Calculated properties

When the (11-20) surface plane of wurtzite GaAs (space group P6<sub>3</sub>mc) (8.0 Å thick film) is calculated with HSE06@PBE, the E<sub>vac</sub> − E<sub>VBM</sub> is 5.5 eV. Experimentally, GaAs (F-43m) has an ionisation energy of 5.47 eV (vacuum-cleaved surface). We ran PBEsol on the (11-20) surface plane of trigonal Al<sub>3</sub>GaAs<sub>4</sub> (space group P-3m1) (5.6 Å thick film) and found that its E<sub>vac</sub> − E<sub>VBM</sub> is 5.1 eV. We ran PET-OMat-S (machine-learned potential) on TiIrSi2 (space group P21/m) and found that its lowest optical phonon frequency at Γ (imaginary shown as negative) is 98.97 cm-1. When monoclinic Sb<sub>4</sub>Se<sub>3</sub>Te<sub>3</sub> (space group P2/m) is calculated with PET-OMat-S+D3(BJ) (machine-learned potential), the G<sub>VRH</sub> is 21.76 GPa, the VRH Young's modulus is 54.51 GPa, the ν<sub>H</sub> is 0.253, the longitudinal sound speed in the polycrystalline material is 3.220 km/s, the transverse sound velocity v<sub>t</sub> of the polycrystalline aggregate is 1.852 km/s and the θ<sub>D</sub> from the mean sound velocity is 199.4 K.